Calculated properties

Calculations on ZrTi3O8 [Pm] with PBEsol yield a unit-cell parameter a of 6.039 Å, a b-axis length of 3.790 Å and a c-axis length of 9.187 Å.

With PBE, we obtain for WRuIr2O8 [Cmmm] a unit-cell parameter a of 6.502 Å, a b-axis length of 6.641 Å and a c-axis length of 6.190 Å.

Experimentally, TiN (Fm-3m) has a = 4.25 Å (B1). Calculations on rock-salt titanium(III) nitride [Fm-3m, no. 225] with PBE yield a unit-cell parameter a of 4.248 Å.

With PBE, we obtain for ordered Ge0.25Si0.75O2 [Cmmm, no. 65] a unit-cell parameter a of 6.046 Å, a b-axis length of 6.098 Å, a c-axis length of 5.500 Å, a mass density of 4.666 g/cm³, a mean nearest-neighbour (NN) spacing of 1.791 Å and a closest atom–atom distance of 1.773 Å.

Calculations on Zn substituting for Au in AuInSn2 [P-6m2] (12.5% Zn) with r2SCAN yield a unit-cell parameter a of 4.407 Å, a c-axis length of 12.34 Å, a mean dopant-site bond length (CN = 8) of 2.890 Å and a lattice volume change on a per-atom basis of -0.167 %.

Calculations on niobium substituting for zirconium (NbZr) in rock-salt zirconium(III) nitride (sublattice concentration 1/16) with PBEsol yield a unit-cell parameter a of 4.542 Å, a mean dopant-site bond length (CN = 6) of 2.273 Å and a lattice volume change on a per-atom basis of -0.706 %.

With PBEsol, we obtain for Hf2Zr2MoC5 [R-3m] a unit-cell parameter a of 3.231 Å and a c-axis length of 39.63 Å.

Calculations on antimony substituting for tellurium (SbTe) (site 3 of 3) in Mo4S4SeTe3 [P3m1, no. 156] (sublattice concentration 1/9) with rev-vdW-DF2 yield a unit-cell parameter a of 3.325 Å, a c-axis length of 25.88 Å, a mean dopant-site bond length (CN = 3) of 2.771 Å and a lattice volume change on a per-atom basis of -0.626 %.